Computed values

crystal & functional & remark & energy change for attachment to the step from the lower terrace, relative to the terrace site [eV] \\
\hline
lone iridium adatom at an A step on Ir(111) whose edge has cobalt in every second site & DFT (PBEsol) & the adatom is metastable, as it's lower once it enters or rearranges the surface; the added element's arrangement is assumed & -1.478 \\
isolated Ru atom adsorbed at the B-type ledge of Ni(111) (triangular microfacet geometry) & RPBE & the adatom is metastable, as it's lower once it enters or rearranges the surface & -0.903 \\
single Mo adatom at a close-packed step on Mo(110) with Ge in every other edge site & DFT (PBEsol) & the adatom is metastable, as it's lower once it enters or rearranges the surface; the added element's arrangement is assumed & -0.442 \\
single Cu adatom at a close-packed step on Cu(100) with Sb in every other edge site & r2SCAN+rVV10 & the adatom is metastable, as it's lower once it enters or rearranges the surface; the added element's arrangement is assumed & -0.300 \\